Computed values

crystal; space group; system; method; remark; result
wurtzite AlN; P63mc; Cr on Al's site, charge +2, spin 1/2, about Cs symmetry, nucleus: N with 1 Cr at 1.79 Å and 3 Al at 1.97 to 2.03 Å, 1.79 Å from the atom with the most spin; HSE06; -; "isotropic hyperfine parameter A_iso of ¹⁴N -5.07 MHz; ¹⁴N dipolar HFCC A_dip (A∥ = A_iso + 2A_dip) 2.29 MHz; ¹⁴N quadrupole coupling constant e²qQ/h -0.86 MHz; asymmetry of the EFG tensor 0.67; net spin within the atom's Voronoi cell -0.036 electrons; PAW-sphere s spin population of the atom -0.002 electrons"
GaN (gallium nitride); -; Ru_Ga defect, charge +2, spin 1/2, about Cs symmetry, nucleus: N with 1 Ru at 1.88 Å and 3 Ga at 2.02 to 2.07 Å, 1.88 Å from the atom with the most spin; DD-PBE0 on HSE06 geometries; -; "isotropic hyperfine parameter A_iso of ¹⁴N 0.33 MHz; ¹⁴N dipolar HFCC A_dip (A∥ = A_iso + 2A_dip) 4.10 MHz; ¹⁴N quadrupole coupling constant e²qQ/h 1.30 MHz; net spin within the atom's Voronoi cell 0.062 electrons"
h-BN; -; Mg_B–Mg_B center, at the measured lattice, charge -1, spin 1/2, about C1 symmetry, nucleus: N with 3 B at 1.42 to 1.47 Å, 2.45 Å from the atom with the most spin; HSE06; this charge is never the stable one; "isotropic hyperfine parameter A_iso of ¹⁴N 9.38 MHz; ¹⁴N dipolar HFCC A_dip (A∥ = A_iso + 2A_dip) 2.04 MHz; ¹⁴N quadrupole coupling constant e²qQ/h 0.43 MHz; asymmetry of the EFG tensor 0.42; net spin within the atom's Voronoi cell 0.029 electrons; PAW-sphere s spin population of the atom 0.004 electrons"
β-Si3N4; P6_3/m; Mg_Si–O_i center, charge -1, spin 1/2, about Cs symmetry, nucleus: N with 1 O at 1.34 Å, 2 Si at 1.79 Å and 1 Mg at 2.22 Å, 1.34 Å from the atom with the most spin; DD-PBE0 on HSE06 geometries; -; "isotropic hyperfine parameter A_iso of ¹⁴N 14.6 MHz; ¹⁴N dipolar HFCC A_dip (A∥ = A_iso + 2A_dip) 14.9 MHz; ¹⁴N quadrupole coupling constant e²qQ/h 4.29 MHz; net spin within the atom's Voronoi cell 0.271 electrons"